Computed values

crystal  space group  system  method  remark  result
Cs2H6Si  Fm-3m  neutral hydrogen interstitial (H_i), 36-atom supercell, referenced to the pure elements  hybrid DFT (HSE06)  doubtful: it includes the strain energy of another functional's geometry  ΔE_f 1.31 eV
BiSbSrZn  I4/mmm  (100) facet, 6.7 Å thick  DFT (r2SCAN)  -  workfunction 3.96 eV